Simulation summary

At the r²SCAN level, monoclinic Ag2Al9Cu4 (C2/m) shows a crystal density of 5.377 g/cm3, a mean nearest-neighbor separation of 2.611 Å, a lattice parameter a of 4.729 Å, a b lattice parameter of 13.38 Å, a c lattice constant of 6.973 Å and a conventional unit-cell parameter β of 93.65 °.

As measured, unstrained Fe (α, bcc, Im-3m) has a density of 7.87 g/cm³ (298 K). According to GGA-PBEsol, bcc Fe (+2% biaxial strain in the (110) plane) has a crystal density of 8.383 g/cm3, a mean nearest-neighbor separation of 2.404 Å, a shortest Fe–X distance (X in the first shell) of 2.404 Å, a largest Fe–ligand distance in the first coordination shell of 2.460 Å and a lattice strain Δd/d_0 of the (110) planes of -1.510 %.

According to r²SCAN, Pt3Hg5 (Cmmm) has a crystal density of 17.49 g/cm3, a mean nearest-neighbor separation of 2.854 Å, a lattice parameter a of 7.754 Å, a b lattice parameter of 8.769 Å, a c lattice constant of 4.435 Å and a mean distance d_avg of the 12 nearest atoms from the Hg site of 3.014 Å.

At the GGA-PBEsol level, tetragonal CrNb2Rh (P4/mmm) shows a crystal density of 9.471 g/cm3, a mean nearest-neighbor separation of 2.658 Å, a lattice parameter a of 3.084 Å, a c lattice constant of 6.281 Å and a mean distance d_avg of the 14 nearest atoms from the Nb site of 2.866 Å.

As measured, CoFe (wairauite, Pm-3m) has a density of 8.2 g/cm³. According to GGA-PBEsol, CoFe (R-3m) has a crystal density of 8.762 g/cm3, a mean nearest-neighbor separation of 2.484 Å, a lattice parameter a of 2.490 Å, a c lattice constant of 12.15 Å and a d_min(Co–any atom) of 2.484 Å.

At the r²SCAN level, orthorhombic CrHfTi (Imma) shows a crystal density of 9.309 g/cm3, a mean nearest-neighbor separation of 2.653 Å, a lattice parameter a of 4.934 Å, a b lattice parameter of 5.638 Å, a c lattice constant of 7.139 Å and a mean distance d_avg of the 16 nearest atoms from the Hf site of 3.091 Å.

According to HSE06+D3, orthorhombic AtCl3Si (Pmn2_1) has a crystal density of 2.997 g/cm3, a mean nearest-neighbor separation of 2.122 Å, a lattice parameter a of 8.350 Å, a b lattice parameter of 7.207 Å, a c lattice constant of 6.343 Å and an average Cl-site bond length (first coordination sphere) of 2.029 Å.

According to r²SCAN, monoclinic Ba4CuF12Ni (C2/m) has a crystal density of 5.597 g/cm3, a mean nearest-neighbor separation of 2.238 Å, a lattice parameter a of 5.764 Å, a b lattice parameter of 16.07 Å, a c lattice constant of 5.763 Å and a conventional unit-cell parameter β of 90.00 °.

At the GGA-PBEsol level, trigonal Mg2O3Zn (P-3m1) shows a crystal density of 4.733 g/cm3, a mean nearest-neighbor separation of 2.106 Å, a lattice parameter a of 2.997 Å, a c lattice constant of 7.308 Å and a mean distance d_avg of the 6 nearest atoms from the Mg site of 2.105 Å.

According to r²SCAN, orthorhombic FeIr3Nb2 (Cmmm) has a crystal density of 15.21 g/cm3, a mean nearest-neighbor separation of 2.694 Å, a lattice parameter a of 3.939 Å, a b lattice parameter of 11.96 Å, a c lattice constant of 3.794 Å and a mean distance d_avg of the 12 nearest atoms from the Nb site of 2.784 Å.

At the r²SCAN level, orthorhombic Al4IrNi2Pt (Amm2) shows a crystal density of 9.879 g/cm3, a mean nearest-neighbor separation of 2.530 Å, a lattice parameter a of 2.939 Å, a b lattice parameter of 5.890 Å, a c lattice constant of 11.90 Å and a mean distance d_avg of the 8 nearest atoms from the Ir site of 2.582 Å.

At the r²SCAN level, monoclinic Fe2O7P2 (P2_1/c) shows a crystal density of 3.926 g/cm3, a mean nearest-neighbor separation of 1.610 Å, a lattice parameter a of 4.498 Å, a b lattice parameter of 9.895 Å, a c lattice constant of 5.473 Å and a conventional unit-cell parameter β of 97.28 °.